| Compound | Symmetry | Case | Functional | Result |
|---|---|---|---|---|
| BiSO | I4/mmm | neutral S vacancy, 30-atom cell, from the pure elements | MACE-MPA-0 (machine-learned potential) | formation energy 0.56 eV |
| Zn2OS | I-42d | (110) facet, slab thickness = 8.7 Å | HSE12 | ionization potential (IP) 6.87 eV |
| CoPt2Ni2 | R3m | neutral Pt vacancy (VPt) (next to 3 Ni and 9 Pt), pure-element reservoirs, 35-atom supercell | MACE-MPA-0 (machine-learned potential) | formation energy 1.12 eV |
| Sn3PbHgSe5 | Cm | - | r2SCAN | ρ 7.016 g/cm³; b 4.227 Å; unit cell dimension c 10.30 Å; mean interatomic distance between lead and its 6 nearest neighbouring atoms 3.089 Å |